| formula | symmetry | functional | C44 [GPa] | VRH Poisson's ratio | polycrystalline P-wave velocity [km s⁻¹] | aggregate shear-wave velocity VS [km s⁻¹] | θD from elastic constants [K] |
|---|---|---|---|---|---|---|---|
| tetragonal Mg4HgO5 | I4/m | PET-MAD-S 1.6 (machine-learned potential) | 104.6 | 0.255 | 6.601 | 3.788 | 572.0 |
| trigonal SrWF6 | P312 | DFT-PBEsol | 25.59 | 0.342 | 2.947 | 1.446 | 187.8 |